Computed values

Calculations on a (100) film of Sr2ZnPAs (film thickness ~14 Å, plane indexed on the ordered lattice, Bi replacing the outermost P atoms) with r²SCAN yield a work function of 3.24 eV.

With SOGGA, we obtain for the (001) surface of PtAg8 (space group I4/mmm) (4.0 Å film) (remark: doubtful) a work function of 4.64 eV.

Calculations on Ti3Pd2 (101) (space group No. 123) (film thickness 11.2 Å) with GGA-PBEsol yield a work function of 4.15 eV.

With HSEsol, we obtain for RuPdGa2 (110) (space group No. 123) (film thickness 6.5 Å) a work function of 4.83 eV.

With r2SCAN+SOC, we obtain for the (001) surface of Hf4TaN4 (space group I4/m) (9.1 Å film) a work function of 2.97 eV.

Calculations on the (10-10) surface of Y6MnSn2 (space group P-62m) (14.0 Å film) with HSE06 yield a work function of 3.06 eV.

Calculations on YScSb (100) (space group No. 129) (film thickness 10.7 Å) with MS-PBEl yield a work function of 3.43 eV.

With HSE12s, we obtain for SrMgZnGa2 (100) (space group No. 119) (film thickness 6.5 Å) a work function of 3.48 eV.

With r²SCAN, we obtain for the (001) surface of YZr4N4 (space group I4/m) (4.5 Å film) a work function of 2.32 eV.

Calculations on a (11-20) film of PdSe2 (thickness of about 8 Å, with substitution of the outermost Pd by Pt) with GGA-PBEsol yield a work function of 5.09 eV.

Calculations on Ag4CuAl3 (110) (space group No. 10) (film thickness 12.3 Å) with GGA-PBEsol yield a work function of 4.58 eV.

With LDA, we obtain for HfTa2NbN4 (11-20) (space group No. 156) (film thickness 7.5 Å) a work function of 3.90 eV.

Calculations on the (110) surface of ScZrSe (space group P4/nmm) (10.7 Å film) with r²SCAN yield a work function of 3.71 eV.

Calculations on Ni2MnGa (100) (space group No. 139) (film thickness 3.7 Å) with r²SCAN yield a work function of 4.26 eV.

With HSE06, we obtain for a (100) film of IrSn4 (thickness of about 13 Å, with substitution of the outermost Sn by Ga) a work function of 4.13 eV.

With HSE06, we obtain for AgCu5Zn4 (101) (space group No. 123) (film thickness 11.4 Å) a work function of 4.12 eV.

Calculations on the (101) surface of V5Mo4Rh (space group P4/mmm) (11.9 Å film) with r²SCAN yield a work function of 3.64 eV.

Calculations on the (10-10) surface of TlCoCl3 (space group P63/mmc) (17.6 Å film) with GGA-PBEsol yield a work function of 5.19 eV.

Calculations on the (11-20) surface of NbRuGe (space group P-6m2) (10.6 Å film) with r²SCAN yield a work function of 4.44 eV.

Calculations on Ca5Pd4Ag (101) (space group No. 123) (film thickness 10.3 Å) with r²SCAN yield a work function of 3.32 eV.

Calculations on a (001) film of RhPt2 (thickness of about 12 Å, with substitution of the outermost Pt by Ni) with LDA yield a work function of 4.93 eV.

Calculations on ScPdSi (11-20) (space group No. 187) (film thickness 10.6 Å) with GGA-PBEsol (remark: doubtful: the cells may differ in a second way, such as a distortion that only some of them made, so their differences needn't come from the stated change) yield a work function of 4.22 eV.

With HSE06+D3(BJ), we obtain for a sheet of Zr2TaSnSe8 (space group Pm) (1 layer) a work function of 5.44 eV.

Calculations on Ir2AuSi2 (101) (space group No. 139) (film thickness 6.9 Å) with HISS+SOC yield a work function of 4.58 eV.